{"formula": "MoP2", "sg": "Cmc21", "case": "In_Mo defect, 1 out of 12", "xc": "SG4", "remark": "doubtful: it includes the strain energy of another functional's geometry", "substitution energy E_sub [eV]": 4.63}
{"formula": "Ta2AlC MAX phase", "sg": "P63/mmc", "case": "In substituting for Ta, 1 in 16", "xc": "vdW-DF-cx", "remark": "doubtful: it includes the strain energy of another functional's geometry", "substitution energy E_sub [eV]": 3.63}
{"formula": "ScGeSb3Te7", "sg": "P3m1", "case": "Bi_Te defect (site 6 of 7), 1 out of 28", "xc": "HSE06", "remark": "doubtful: it includes the strain energy of another functional's geometry", "substitution energy E_sub [eV]": 1.24}
{"formula": "Pb5Sn3S4Se4", "sg": "Pmm2", "case": "Al substituting for Sn (site 3 of 3), 1 in 6", "xc": "HSE06", "remark": "doubtful: it includes the strain energy of another functional's geometry", "substitution energy E_sub [eV]": 0.14}
{"formula": "FrTe", "sg": "Pbam", "case": "Se_Te defect, 1 out of 16", "xc": "PET-MAD-S 1.6 (machine-learned potential)", "substitution energy E_sub [eV]": -0.07}
{"formula": "Mg4SeTe3", "sg": "R3m", "case": "Br substituting for Se, 1 in 4", "xc": "mBEEF", "remark": "doubtful: it includes the strain energy of another functional's geometry", "substitution energy E_sub [eV]": 1.89}
{"formula": "Ga6AlP3As4", "sg": "Cm", "case": "Pb substituting for Ga (site 3 of 6), 1 in 18", "xc": "AM05", "remark": "doubtful: it includes the strain energy of another functional's geometry", "substitution energy E_sub [eV]": 1.95}
{"formula": "InGa3TeSe3", "sg": "P3m1", "case": "Sb substituting for Se (site 2 of 3), 1 in 12", "xc": "HSE06+D3(BJ)", "remark": "doubtful: it includes the strain energy of another functional's geometry", "substitution energy E_sub [eV]": 1.93}
{"formula": "CdHg3STe3", "sg": "Amm2", "case": "Ag_Cd defect, 1 out of 4", "xc": "PBEsol", "substitution energy E_sub [eV]": 0.98}
{"formula": "Ir3Si", "sg": "I4/mcm", "case": "Bi_Si defect, 1 out of 8", "xc": "LDA", "remark": "doubtful: it includes the strain energy of another functional's geometry", "substitution energy E_sub [eV]": 4.15}
{"formula": "orthorhombic SrHfO3", "sg": "Pnma", "case": "Mg_Hf defect, 1 out of 8", "xc": "r²SCAN", "substitution energy E_sub [eV]": 8.36}
{"formula": "VZn7", "sg": "Fm-3m", "case": "Cr substituting for V, 1 in 4", "xc": "r²SCAN+rVV10", "remark": "doubtful: the cells may be in different spin or electronic states, so their differences needn't come from the stated change", "substitution energy E_sub [eV]": -0.10}